Within r2SCAN, a (11-26)-oriented surface of Ta2Mn3Al (R-3m, #166) is found to have a surface energy per unit area of 2.6 J m⁻².

Within r²SCAN+U, a (210)-oriented surface of MnO2 (I4/m, #87) is found to have a surface energy per unit area of 1.1 J m⁻².